DFT results

Calculations on AlAs4B3 in Pmm2 with GFN1-xTB (tight binding) (remark: doubtful: it relaxed to a cell whose proportions differ from the given one's by over 8%) yield a volume of 17.7 Å³ per atom.